Simulation summary

When a sheet of Bi2Br3I3 [Cm] (2 layers) is calculated with PBE+D3(BJ), the energy of cleavage is 0.19 J m-2.